When TaPd$_{5}$As [P4/mmm] is calculated with DFT-r2SCAN, the unscreened plasma energy of free electrons is 2.69 eV, the lowest plasmon is 21.26 eV, the sunlight absorbed by an opaque piece is 44 %, the daylight through a 10 nm film is 17 %, the width of hyperbolic range is 0.00 eV and the mean interband ε2 from 800 to 2500 nm is 32.
We ran DFT-r2SCAN on Pd$_{3}$Zn [P6$_{3}$/mmc] and found that its unscreened plasma energy of free electrons is 4.93 eV, its least unscreened plasma energy over polarisations is 4.27 eV, its plasmonic quality −ε1/ε2 at 633 nm is 0.39, its sunlight absorbed by an opaque piece is 35 %, its daylight through a 10 nm film is 27 % and its width of hyperbolic range is 0.00 eV.
We ran DFT-r2SCAN on Hf6IrSb2 [P-62m] and found that its unscreened plasma energy of free electrons is 3.53 eV, its least unscreened plasma energy over polarisations is 1.86 eV, its lowest plasmon is 18.17 eV, its sunlight absorbed by an opaque piece is 45 %, its daylight through a 10 nm film is 22 % and its width of hyperbolic range is 0.00 eV.
We ran DFT-r2SCAN on SrGa2Si2 [P-3m1] and found that its unscreened plasma energy of free electrons is 2.69 eV, its least unscreened plasma energy over polarisations is 2.19 eV, its lowest plasmon is 0.74 eV, its width of clear window above plasmon is 0.00 eV, its sunlight absorbed by an opaque piece is 54 % and its daylight through a 10 nm film is 27 %.
We ran DFT-r2SCAN on Sr2BiO4 [Pbam] and found that its unscreened plasma energy of free electrons is 1.74 eV, its least unscreened plasma energy over polarisations is 1.20 eV, its lowest plasmon is 1.12 eV, its interband onset is 2.27 eV, its width of clear window above plasmon is 1.16 eV and its sunlight absorbed by an opaque piece is 83 %.
When Hf$_{3}$NbC$_{2}$N$_{2}$ [R-3m] is calculated with DFT-r2SCAN, the unscreened plasma energy of free electrons is 6.30 eV, the least unscreened plasma energy over polarisations is 5.33 eV, the lowest plasmon is 2.48 eV, the width of clear window above plasmon is 0.00 eV, the plasmonic quality −ε1/ε2 at 633 nm is 2.5 and the sunlight absorbed by an opaque piece is 31 %.
We ran DFT-r2SCAN on Ca$_{2}$Ga$_{2}$Si [C2/m] and found that its unscreened plasma energy of free electrons is 2.97 eV, its least unscreened plasma energy over polarisations is 1.38 eV, its lowest plasmon is 12.93 eV, its sunlight absorbed by an opaque piece is 52 %, its daylight through a 10 nm film is 25 % and its width of hyperbolic range is 0.10 eV.
We ran r²SCAN+rVV10 on LaAuBi [C2/m] and found that its unscreened plasma energy of free electrons is 1.99 eV, its least unscreened plasma energy over polarisations is 1.55 eV, its lowest plasmon is 11.33 eV, its sunlight absorbed by an opaque piece is 48 %, its daylight through a 10 nm film is 21 % and its width of hyperbolic range is 0.00 eV.
When Hf$_{2}$Au$_{6}$In [C2/m] is calculated with DFT-r2SCAN, the unscreened plasma energy of free electrons is 3.90 eV, the least unscreened plasma energy over polarisations is 3.15 eV, the lowest plasmon is 11.75 eV, the sunlight absorbed by an opaque piece is 44 %, the daylight through a 10 nm film is 22 % and the width of hyperbolic range is 0.00 eV.
We ran DFT-r2SCAN on Sr$_{2}$Cu$_{4}$BiSb$_{3}$ [P-4m2] and found that its unscreened plasma energy of free electrons is 4.61 eV, its least unscreened plasma energy over polarisations is 2.31 eV, its lowest plasmon is 13.05 eV, its sunlight absorbed by an opaque piece is 49 %, its daylight through a 10 nm film is 31 % and its width of hyperbolic range is 0.56 eV.
When SrPdSn [C2/m] is calculated with DFT-r2SCAN, the unscreened plasma energy of free electrons is 3.61 eV, the least unscreened plasma energy over polarisations is 2.40 eV, the lowest plasmon is 11.26 eV, the plasmonic quality −ε1/ε2 at 633 nm is 0.43, the sunlight absorbed by an opaque piece is 45 % and the daylight through a 10 nm film is 39 %.
We ran DFT-r2SCAN on LaMgZn$_{4}$ [P6/mmm] and found that its unscreened plasma energy of free electrons is 4.74 eV, its least unscreened plasma energy over polarisations is 3.66 eV, its lowest plasmon is 12.50 eV, its plasmonic quality −ε1/ε2 at 633 nm is 0.03, its sunlight absorbed by an opaque piece is 37 % and its daylight through a 10 nm film is 23 %.
We ran DFT-r2SCAN on YZr$_{2}$NiCu$_{2}$Al$_{3}$ [Amm2] and found that its unscreened plasma energy of free electrons is 2.91 eV, its least unscreened plasma energy over polarisations is 2.59 eV, its lowest plasmon is 15.16 eV, its sunlight absorbed by an opaque piece is 44 %, its daylight through a 10 nm film is 24 % and its width of hyperbolic range is 0.00 eV.
We ran DFT-r2SCAN on Ba$_{2}$Au$_{7}$Ge [P-4m2] and found that its unscreened plasma energy of free electrons is 3.66 eV, its least unscreened plasma energy over polarisations is 2.08 eV, its plasmonic quality −ε1/ε2 at 633 nm is 0.21, its sunlight absorbed by an opaque piece is 42 %, its daylight through a 10 nm film is 25 % and its width of hyperbolic range is 0.00 eV.
When AgGa$_{2}$Al [P3m1] is calculated with DFT-r2SCAN, the unscreened plasma energy of free electrons is 9.55 eV, the least unscreened plasma energy over polarisations is 9.23 eV, the lowest plasmon is 13.06 eV, the plasmonic quality −ε1/ε2 at 633 nm is 1.9, the sunlight absorbed by an opaque piece is 13 % and the daylight through a 10 nm film is 13 %.
When Zr$_{3}$Rh$_{4}$Ge$_{2}$Si$_{2}$ [Immm] is calculated with DFT-r2SCAN, the unscreened plasma energy of free electrons is 3.16 eV, the least unscreened plasma energy over polarisations is 2.43 eV, the lowest plasmon is 19.41 eV, the sunlight absorbed by an opaque piece is 46 %, the daylight through a 10 nm film is 20 % and the width of hyperbolic range is 0.00 eV.